Crystal  Space group  Method  Density [g/cm³]  Energy above competing phases [meV/atom]  Cohesive energy [eV/atom]  States at Fermi level [per eV per atom]
MnFeCoRh  F-43m  PBE  8.77  120  4.93  0.44